Simulation summary

Within LAK on r²SCAN geometries, a Ga atom (bonded to 4 O; 3.65 Å from the defect) at an O vacancy (charge +2; the missing O was bonded to 2 In and 2 Ga; nearest metals In at 2.3 Å, Ga at 2.5 Å, In at 2.6 Å, Ga at 3.0 Å and Ga at 3.3 Å) in low-density a-InGaZnO₄ model with ρ = 5.53 g·cm⁻³ (remark: such values missed their lab check; a learned potential made the glass) is found to have a nuclear quadrupole coupling constant C_Q of ⁷¹Ga of 22.7 MHz.